Computed values

HfO2 (Pca2_1, no. 29), nitrogen–nitrogen defect pair (N_O–N_O), charge +1, spin 1/2, on the O site with 3 Hf at a mean 2.10 Å and the O site with 3 Hf at a mean 2.10 Å, about C1 symmetry, nucleus: N with 1 N at 1.37 Å and 4 Hf at 2.17 to 2.90 Å, part of the defect, 1.37 Å from the atom with the most spin by HSE06 hybrid DFT (remark: the electron may be partly the host's own) => isotropic hyperfine parameter A_iso of ¹⁴N 4.68 MHz, axial part b of the ¹⁴N hyperfine interaction (A∥ = a_iso + 2b) 14.4 MHz, spin density integrated over the atom's Voronoi cell 0.281 electrons, spin-up minus spin-down s occupation in the atom's PAW sphere 0.005 electrons, p-projected spin magnetization within the atom's PAW sphere 0.174 electrons
a (001) superlattice of perovskite SrTiO3 and LaScO3, 1 and 1 cation planes in turn, stress-free, space group Pc, pseudocubic axes a ≤ b by DFT (PBEsol) (remark: not checked against measurements; omits the quantum motion that keeps real SrTiO3 non-polar) => avg. Ti polar shift ∥ a 0.116 Å, average polar displacement of Ti along b 0.116 Å, polar displacement parallel to c averaged over titanium sites 0.017 Å
amorphous Ga-Zn oxide (Ga:Zn = 5:1), O atom (bonded to 3 Ga; 2.61 Å from the defect) (the lower in coupling of 2 such) at an O vacancy holding two H (charge +2; as one H on metal and a hydroxyl; the missing O was bonded to 3 Ga; nearest metals Ga at 1.9 Å, Ga at 2.0 Å, Ga at 2.1 Å, Zn at 3.0 Å and Ga at 3.1 Å) by r2SCAN meta-GGA (remark: such values missed their lab check; a learned potential made the glass) => oxygen-17 quadrupolar coupling C_Q 4.92 MHz, asymmetry parameter of the nuclear quadrupole interaction 0.50
bare α-Al2O3(0001), reaction Ta(NtBu)(NEt2)3 → Ta(NtBu)(NEt2)2* + NEt2* (dissociative adsorption), 1.37 nm² cell by rev-vdW-DF2//r2SCAN+rVV10 (remark: r2SCAN+rVV10 missed its lab check on barriers) => barrier height ΔE‡ referenced to the adsorbed reactant state 0.62 eV, saddle-point energy relative to the reactant asymptote -3.15 eV, E_a (reverse) 0.09 eV